Computed values

Compound & Space group & System & Theory & Work function [eV] \\
\hline
Nb3V3Pt2 & R32 & (10-10) face, film thickness 10.1 Å & vdW-DF & 3.65 \\
Pt2AuAg3 & P-3m1 & (0001) face, film thickness 21.2 Å & DFT-PBEsol & 5.01 \\